amorphous SiO2 with 4.1 OH groups/nm², N atom (in C2H8N, which has no bond to the surface; bonded to 2 H and 2 C; donating 2 H bonds to O) of reacted HNMe2 (turned into C2H8N (with H from the slab, with no bond to the surface)), coverage 0.69 per nm²; PBEsol ΔSCF on r²SCAN+rVV10 geometries (remark: its lab check passed, but had no case like this; one small patch, and a learned potential made the glass; the surface is metastable, as it has a lower form; other products may be lower); core-level N 1s binding energy (from the vacuum level of the adsorbate-free surface, calibrated to one measured line): 406.95 eV
model of the nitrided Si(001)–SiO2 interface, N atom (bonded to 3 Si at 1.73 to 1.76 Å; 3.7 Å from the defect's centre; 0.3 Å into the amorphous SiO2 from the interface) at a regular Si-Si bond with added 2 F (charge 0; 1.3 Å into the Si from the interface) in a stack; PBEsol ΔSCF on HSE06 geometries (remark: atoms' shifts narrowly missed their lab check; one small model of the interface); core-level N 1s binding energy (from the valence band maximum of Si, calibrated to one measured line): 397.78 eV
monoclinic HfO2(-111) hydroxylated to 2.3 bridged and 2.3 terminal OH groups/nm², N atom (bonded to H and 2 Si, and to Hf of the surface; donating an H bond to O) of intact adsorbed SiMe3(NHSiMe3), coverage 0.76 per nm²; r²SCAN ΔSCF on r²SCAN+rVV10 geometries (remark: its lab check passed, but had no case like this); core-level N 1s binding energy (from the vacuum level of the adsorbate-free surface, calibrated to one measured line): 403.21 eV
clean Mo(110) surface, N atom (bonded to 2 C and Ta, and to Mo of the surface; one of 3 alike) of intact adsorbed Ta(NMe2)5, coverage 0.89 per nm²; RPBE ΔSCF on r²SCAN+rVV10 geometries (remark: its lab check passed, but had no case like this; partly dissociated, with a bond stretched by over 18%; at best metastable, as a reacted form is lower); core-level N 1s binding energy (from the Fermi level, calibrated to one measured line): 398.56 eV